Computed values

compound, symmetry, case, method, remark, defect formation energy [eV]
InGaAl2P4, Pm, "neutral In interstitial, 32-atom cell, from the pure elements", MACE-MPA-0 (machine-learned potential), -, 2.36
TaSiC2, P63mc, "neutral Si vacancy, 32-atom cell, from the pure elements", revPBE, doubtful: it includes the strain energy of another functional's geometry, 3.94
TiSiO4, P-6m2, "neutral O vacancy (next to 2 Si), 36-atom cell, from the pure elements", PBEsol, doubtful: it includes the strain energy of another functional's geometry, 5.49
tungsten molybdenum telluride (WMoTe₄), #187, "neutral hydrogen interstitial defect, 24-atom supercell, referenced to the pure elements", r2SCAN+rVV10, doubtful: it includes the strain energy of another functional's geometry, 0.70